First-principles data

DD-RSH-CAM gives lithium strontium orthosilicate (space group #121) a calculated lowest direct band-gap energy E_dir of 9.469 eV. vdW-DF2 predicts that WMo₃O₁₂ (space group #1) has a calculated lowest direct band-gap energy E_dir of 1.657 eV. WC predicts that SnAgNaMgS₄ (space group #82) has a calculated lowest direct band-gap energy E_dir of 1.377 eV. PBEsol gives GaBP₂ (space group #156) (+3% (0001) biaxial strain) a calculated lowest direct band-gap energy E_dir of 0.233 eV.